DFT results

Within PET-OMat-S+D3(BJ) (machine-learned potential), ordered GaSe0.75S0.25 (R3m) ((0001) biaxial strain, ε = +1.6%) is found to have a strain energy per atom of 4.306 meV per atom and an average in-plane stress (tensile positive) of 1.759 GPa.
ordered Cd0.25Zn0.75Te (Amm2) (uniaxial strain ∥ [001]: +1.6%) was studied in PET-MAD-S 1.6 (machine-learned potential), where its strain energy per atom equals 0.906 meV per atom and its stress along the uniaxial loading direction (positive for tension) equals 0.598 GPa.
Within DFT-PBEsol, Mo3TlTe3 (P6_3/m) ((10-10) biaxial strain, ε = -0.5%) is found to have a strain energy per atom of 0.565 meV per atom and an average in-plane stress (tensile positive) of -0.654 GPa.
WAlN2 (P3m1) ((0001) biaxial strain, ε∥ = +3%, ε⊥ = 0) was studied in SevenNet-0 (machine-learned potential), where its strain energy per atom equals 23.23 meV per atom and its average in-plane stress (tensile positive) equals 10.28 GPa.
Cr2SbTe (P-6m2) ((0001) biaxial strain, ε = -1.2%) was studied in SevenNet-0 (machine-learned potential), where its strain energy per atom equals 1.291 meV per atom and its average in-plane stress (tensile positive) equals -0.783 GPa.
K5RbS6 (Amm2) ((100) biaxial strain, ε = -3%) was studied in DFT-PBE, where its strain energy per atom equals 6.513 meV per atom and its average in-plane stress (tensile positive) equals -1.084 GPa.
ordered Ta0.5Nb0.5Co3 (P4/mmm) (applied [110]–[001] shear of +2.25%) was studied in MACE-MPA-0 (machine-learned potential), where its strain energy per atom equals 2.831 meV per atom and its τ equals 3.307 GPa.
cryolite-type Na3ScCl6 ((001) biaxial strain, ε = -1.6%) was studied in DFT-PBE, where its strain energy per atom equals 1.713 meV per atom and its average in-plane stress (tensile positive) equals -0.697 GPa.
Within MACE-MPA-0 (machine-learned potential), Ga3PSb2 (Imm2) ((010) biaxial strain, ε = -3.6%) is found to have a strain energy per atom of 25.21 meV per atom and an average in-plane stress (tensile positive) of -4.378 GPa.
Within DFT-PBEsol, In4As3Sb (Amm2) (-3% biaxial strain in the (001) plane) is found to have a strain energy per atom of 12.33 meV per atom and an average in-plane stress (tensile positive) of -2.268 GPa.
ordered Sn0.625Ge0.375 (P-43m) ((001) biaxial strain, ε = -1.2%) was studied in MACE-MPA-0 (machine-learned potential), where its strain energy per atom equals 1.199 meV per atom and its average in-plane stress (tensile positive) equals -0.534 GPa.
B20 manganese monosilicide (P2_13) ((001) biaxial strain, ε∥ = -2.25%, ε⊥ = 0) was studied in PET-OMat-S (machine-learned potential), where its strain energy per atom equals 15.56 meV per atom and its average in-plane stress (tensile positive) equals -10.32 GPa.
Mg2Cd2SeTe3 (Fmm2) (+1.6% biaxial strain in the (001) plane) was studied in DFT-PBEsol, where its strain energy per atom equals 1.775 meV per atom and its average in-plane stress (tensile positive) equals 0.577 GPa.
Within PET-OMAD-S+D3(BJ) (machine-learned potential), W2MoSi6 (C222) (+1% biaxial strain in the (001) plane) is found to have a strain energy per atom of 3.350 meV per atom and an average in-plane stress (tensile positive) of 4.053 GPa.
Within PET-MAD-S 1.6 (machine-learned potential), SnSi6Ge7 (R3m) (uniaxial strain ∥ [0001]: -1%) is found to have a strain energy per atom of 0.974 meV per atom and a stress along the uniaxial loading direction (positive for tension) of -1.369 GPa.
Cd2ZnSSe2 (Cm) ((100) biaxial strain, ε = -1%) was studied in DFT-PBEsol, where its strain energy per atom equals 1.244 meV per atom and its average in-plane stress (tensile positive) equals -0.680 GPa.